DFT results

Calculations on rhombohedral Tl3VO4 (R3m) with HSE06 yield a calculated band gap of 3.47 eV.
With HSEsol, we obtain for tetragonal RbAu2As (I41/amd) a volume of 33.1 Å³/atom.